Simulation summary

Formula; Symmetry; Method; ΔEf [eV per atom]
Sr4P3N; Cm; HSE06; -0.79
YHgNS; R-3m; rVV10; -0.60